* a-SiO2 (4.1 OH/nm²), reaction O-H* + MoCl5 → O-MoCl4* + HCl at a full inhibitor layer of 1,3-diisopropylimidazol-2-ylidene (bound by IiPr + H* → C9H17N2*; 0.7 per nm²), 1.45 nm² cell: r2SCAN+rVV10 (remark: not checked against measurements; an unconfirmed saddle; one patch of a glass that a learned potential made; the slab has a lower form) transition-state energy relative to the separated reactants -0.39 eV, activation barrier relative to the adsorbed state 1.91 eV, increase in TS energy caused by the inhibitor, relative to the uninhibited surface, each at its best site 0.02 eV
* bare ruthenium(0001), reaction HfCp(NMe2)3 → Hf(C5H5)(NMe2)2* + NMe2* (HfCp(NMe2)3 = (cyclopentadienyl)tris(dimethylamido)hafnium) at a full inhibitor layer of 3-hexyne (bound by hexyne → C6H9* + ½ H2; 3.2 per nm²), less one molecule per cell,, 1.57 nm² cell: rev-vdW-DF2//r2SCAN+rVV10 (remark: not checked against measurements) transition-state energy relative to the separated reactants 2.11 eV, activation barrier relative to the adsorbed state 2.76 eV, increase in TS energy caused by the inhibitor, relative to the uninhibited surface, each at its best site 3.88 eV, E(adsorbed products) − E(separated reactants) 1.09 eV